Calculated properties

Q: What does WC give for intermetallic La₂AgAu (R3̄m, #166)?
A: The formation energy from the elements is -0.27 eV/atom.

Task: estimate the hybrid DFT (HSE06) result for intermetallic Nb₂V₃Fe (R3̄m, #166) (-1.5% biaxial strain parallel to (0001)).
Answer: lowest zone-centre optic mode frequency (negative when imaginary) 140.7 cm-1

Q: What does r²SCAN-L give for PtIr2Cu3 (P-6m2) (+2.25% biaxial strain in the (0001) plane, other dimensions held)?
A: The calculated E_gap is 0.00 eV.

Task: estimate the DFT (r2SCAN) result for Ga₂SrB₂N (I4/mmm, #139).
Answer: bulk resistivity × MFP, c direction 12.89 10⁻¹⁶ Ω m²

Task: estimate the hybrid DFT (HSE06) result for InAl4P5 (R3m) (+1% biaxial strain in the (0001) plane, other dimensions held).
Answer: calculated smallest direct gap 2.750 eV

Q: What does TM give for Ag₃ScAs₂O₈ (C2/m, #12) (+2% uniaxial deformation along [010])?
A: The energy difference ΔE with respect to the unstrained lattice is 1.668 meV atom⁻¹ and the stress along the uniaxial loading direction (positive for tension) is 2.233 GPa.

Task: estimate the DFT (r2SCAN) result for intermetallic Sr₂OsGa (R3m, #160).
Answer: atomic volume 33.2 A^3/atom

Task: estimate the DFT (r2SCAN) result for Lu₃K₃SeS₅ (P31m, #157).
Answer: formation energy from the elements -2.09 eV/atom